{"formula": "a-InGaZnO4 obtained at a quenching rate of 3 K ps⁻¹", "case": "O atom (neighbours Ga at 1.91 Å (which has 5 O), In at 2.07 Å (5 O), In at 2.12 Å (5 O); 2.42 Å from the defect) at an O vacancy (charge +2; the missing O was bonded to 3 In and 1 Zn; nearest metals In at 2.2 Å, In at 2.3 Å, In at 2.6 Å, Zn at 2.7 Å and Ga at 3.1 Å), broadened by 1 eV, energy scale aligned to the experimental peak of ZnO", "xc": "r2SCAN with half a core hole", "remark": "such values missed their lab check; a learned potential made the glass", "leading-edge position of the O K-edge XAS at σ_abs = 0.25 Mb [eV]": 531.29, "intensity-weighted mean energy of the O K-edge absorption (528–548 eV) [eV]": 538.60, "E_peak (O K-edge XAS, peak 1 of 5) [eV]": 532.5, "O K-edge absorption peak energy (2nd of 5 peaks) [eV]": 534.7, "energy of the 3rd of 5 absorption maxima at the oxygen K edge [eV]": 536.5, "O K-edge XAS peak position (4th of 5 peaks) [eV]": 539.1}
{"formula": "In-Ga-Zn oxide (amorphous, 1:4:1 metal atomic ratio)", "case": "hydroxyl's O at interstitial H (charge +1)", "xc": "LAK with a full core hole on r2SCAN geometries", "remark": "such values missed their lab check; a learned potential made the glass; some sites include a lasting rearrangement of the glass", "mean E_onset at the O K edge (6 sites bonded to 1 In + 1 Ga, threshold 0.25 Mb, broadening 1 eV, calibrated to expt. ZnO peak) [eV]": 533.61, "mean E_onset at the O K edge (3 sites bonded to 1 In + 2 Ga, threshold 0.25 Mb, broadening 1 eV, calibrated to expt. ZnO peak) [eV]": 533.99, "mean O K-edge absorption onset over the 4 sites bonded to 1 In, 1 Ga and 1 Zn (cross-section threshold 0.25 Mb, 1 eV broadening, calibrated to the measured ZnO peak) [eV]": 533.92, "spectral center of mass of the oxygen K-edge XAS within 528–548 eV, after 1 eV broadening and alignment to the measured ZnO peak, mean over 32 sites [eV]": 539.50, "O K-edge XANES centroid energy (min. of 32 sites, range 528–548 eV, broadening 1 eV, calibrated to the expt. ZnO peak) [eV]": 538.73, "highest of 32 site-resolved oxygen K-edge absorption centroids (taken from 528 to 548 eV, spectra broadened by 1 eV and calibrated to the experimental ZnO peak) [eV]": 540.01}
{"formula": "In-Ga-Zn oxide (amorphous, 1:3:2 metal atomic ratio)", "case": "O atom (neighbours Ga at 1.82 Å (which has 4 O), Zn at 2.04 Å (5 O), In at 2.11 Å (6 O)), quenched structure 5, no defects, broadening of 1 eV, energy axis shifted so the ZnO peak matches experiment", "xc": "r2SCAN with a full core hole", "remark": "such values missed their lab check; a learned potential made the glass", "leading-edge position of the O K-edge XAS at σ_abs = 0.25 Mb [eV]": 531.93, "intensity-weighted mean energy of the O K-edge absorption (528–548 eV) [eV]": 538.62, "E_peak (O K-edge XAS, peak 1 of 5) [eV]": 533.6, "O K-edge absorption peak energy (2nd of 5 peaks) [eV]": 536.9, "energy of the 3rd of 5 absorption maxima at the oxygen K edge [eV]": 541.4, "O K-edge XAS peak position (4th of 5 peaks) [eV]": 543.9}
{"formula": "In-Ga-Zn oxide (amorphous, 4:1:1 metal atomic ratio)", "case": "O atom (neighbours Zn at 1.95 Å (which has 4 O), Zn at 1.99 Å (4 O), In at 2.07 Å (5 O), In at 2.20 Å (6 O)), quenched structure 6, no defects, broadening of 1 eV, energy axis shifted so the ZnO peak matches experiment", "xc": "r2SCAN with a full core hole", "remark": "such values missed their lab check; a learned potential made the glass", "leading-edge position of the O K-edge XAS at σ_abs = 0.25 Mb [eV]": 532.21, "intensity-weighted mean energy of the O K-edge absorption (528–548 eV) [eV]": 538.46, "E_peak (O K-edge XAS, peak 1 of 2) [eV]": 535.1, "O K-edge absorption peak energy (2nd of 2 peaks) [eV]": 539.6}
{"formula": "In-Ga-Zn oxide (amorphous, 3:1:1 metal atomic ratio)", "case": "O atom (neighbours Ga at 1.89 Å (which has 4 O), In at 2.17 Å (6 O), In at 2.20 Å (6 O), In at 2.29 Å (5 O)), quenched structure 6, no defects, broadening of 1 eV, energy axis shifted so the ZnO peak matches experiment", "xc": "LAK with a full core hole on r2SCAN geometries", "remark": "such values missed their lab check; a learned potential made the glass", "leading-edge position of the O K-edge XAS at σ_abs = 0.25 Mb [eV]": 531.76, "intensity-weighted mean energy of the O K-edge absorption (528–548 eV) [eV]": 538.71, "E_peak (O K-edge XAS, peak 1 of 3) [eV]": 533.6, "O K-edge absorption peak energy (2nd of 3 peaks) [eV]": 538.1, "energy of the 3rd of 3 absorption maxima at the oxygen K edge [eV]": 544.3}
{"formula": "amorphous In-Zn oxide (In:Zn = 1:5)", "case": "O atom (neighbours Zn at 1.95 Å (which has 4 O), Zn at 1.96 Å (4 O), Zn at 1.98 Å (4 O), Zn at 2.04 Å (4 O)), defect-free, quenched sample 1, 1 eV broadening, energy scale calibrated to ZnO's measured peak", "xc": "r2SCAN with a full core hole", "remark": "such values missed their lab check; a learned potential made the glass", "leading-edge position of the O K-edge XAS at σ_abs = 0.25 Mb [eV]": 532.10, "intensity-weighted mean energy of the O K-edge absorption (528–548 eV) [eV]": 538.48, "E_peak (O K-edge XAS, peak 1 of 2) [eV]": 535.0, "O K-edge absorption peak energy (2nd of 2 peaks) [eV]": 544.6}
{"formula": "amorphous Ga-Zn-O with Ga:Zn = 1:5", "case": "O atom (neighbours Zn at 1.87 Å (which has 4 O), Zn at 1.92 Å (5 O), Zn at 1.92 Å (4 O), Zn at 2.08 Å (5 O)), quenched structure 4, no defects, broadening of 1 eV, energy axis shifted so the ZnO peak matches experiment", "xc": "r2SCAN with half a core hole", "remark": "such values missed their lab check; a learned potential made the glass", "leading-edge position of the O K-edge XAS at σ_abs = 0.25 Mb [eV]": 532.29, "intensity-weighted mean energy of the O K-edge absorption (528–548 eV) [eV]": 539.23, "E_peak (O K-edge XAS, peak 1 of 3) [eV]": 535.4, "O K-edge absorption peak energy (2nd of 3 peaks) [eV]": 540.8, "energy of the 3rd of 3 absorption maxima at the oxygen K edge [eV]": 543.9}
{"formula": "amorphous In-Ga-O with In:Ga = 1:1", "case": "O atom (neighbours In at 2.01 Å (which has 6 O), Ga at 2.02 Å (5 O), In at 2.26 Å (7 O), In at 2.29 Å (6 O)), quenched structure 8, no defects, broadening of 1 eV, energy axis shifted so the ZnO peak matches experiment", "xc": "r2SCAN with half a core hole", "remark": "such values missed their lab check; a learned potential made the glass", "leading-edge position of the O K-edge XAS at σ_abs = 0.25 Mb [eV]": 531.60, "intensity-weighted mean energy of the O K-edge absorption (528–548 eV) [eV]": 538.85, "E_peak (O K-edge XAS, peak 1 of 4) [eV]": 533.3, "O K-edge absorption peak energy (2nd of 4 peaks) [eV]": 535.9, "energy of the 3rd of 4 absorption maxima at the oxygen K edge [eV]": 539.1, "O K-edge XAS peak position (4th of 4 peaks) [eV]": 541.4}
{"formula": "amorphous Ga-Zn-O with Ga:Zn = 1:2", "case": "O atom (neighbours Ga at 1.82 Å (which has 4 O), Zn at 1.94 Å (4 O), Zn at 1.96 Å (4 O)), quenched structure 4, no defects, broadening of 1 eV, energy axis shifted so the ZnO peak matches experiment", "xc": "r2SCAN with half a core hole", "remark": "such values missed their lab check; a learned potential made the glass", "leading-edge position of the O K-edge XAS at σ_abs = 0.25 Mb [eV]": 531.86, "intensity-weighted mean energy of the O K-edge absorption (528–548 eV) [eV]": 538.96, "E_peak (O K-edge XAS, peak 1 of 2) [eV]": 534.7, "O K-edge absorption peak energy (2nd of 2 peaks) [eV]": 538.9}
{"formula": "amorphous In-Ga-O with In:Ga = 1:5", "case": "O atom (neighbours Ga at 1.82 Å (which has 5 O), Ga at 2.07 Å (6 O), In at 2.08 Å (5 O)), quenched structure 1, no defects, broadening of 1 eV, energy axis shifted so the ZnO peak matches experiment", "xc": "r2SCAN with half a core hole", "remark": "such values missed their lab check; a learned potential made the glass", "leading-edge position of the O K-edge XAS at σ_abs = 0.25 Mb [eV]": 531.79, "intensity-weighted mean energy of the O K-edge absorption (528–548 eV) [eV]": 538.81, "E_peak (O K-edge XAS, peak 1 of 2) [eV]": 534.0, "O K-edge absorption peak energy (2nd of 2 peaks) [eV]": 538.4}
{"formula": "amorphous Ga-Zn-O with Ga:Zn = 5:1", "case": "O atom (neighbours Ga at 1.81 Å (which has 4 O), Ga at 1.92 Å (5 O), Zn at 2.02 Å (4 O)), quenched structure 5, no defects, broadening of 1 eV, energy axis shifted so the ZnO peak matches experiment", "xc": "LAK with a full core hole on r2SCAN geometries", "remark": "such values missed their lab check; a learned potential made the glass", "leading-edge position of the O K-edge XAS at σ_abs = 0.25 Mb [eV]": 532.10, "intensity-weighted mean energy of the O K-edge absorption (528–548 eV) [eV]": 538.80, "E_peak (O K-edge XAS, peak 1 of 3) [eV]": 534.4, "O K-edge absorption peak energy (2nd of 3 peaks) [eV]": 540.2, "energy of the 3rd of 3 absorption maxima at the oxygen K edge [eV]": 543.9}
{"formula": "amorphous In-Ga-O with In:Ga = 1:2", "case": "O atom (neighbours Ga at 1.82 Å (which has 3 O), Ga at 1.89 Å (5 O), In at 2.10 Å (6 O); 2.7 Å from the defect) at an O vacancy (charge 0; the missing O was bonded to 3 Ga; nearest metals Ga at 1.4 Å, Ga at 1.6 Å, Ga at 2.3 Å, In at 3.2 Å and In at 3.7 Å), broadened by 1 eV, energy scale aligned to the experimental peak of ZnO", "xc": "r2SCAN with half a core hole", "remark": "such values missed their lab check; a learned potential made the glass; includes a lasting rearrangement of the glass", "leading-edge position of the O K-edge XAS at σ_abs = 0.25 Mb [eV]": 532.01, "intensity-weighted mean energy of the O K-edge absorption (528–548 eV) [eV]": 539.44, "O K-edge NEXAFS peak energy (sole peak) [eV]": 539.6}